First-principles data

compound  symmetry  functional  crystal density [g/cm3]  signed distance to the hull of all other phases (positive above) [meV/atom]  cohesive energy (E_coh) [eV/atom]  total DOS at the Fermi energy [per eV per atom]
LaCuC (lanthanum copper carbide)  C2/m, #12  r²SCAN+rVV10  6.38  28  5.58  0.56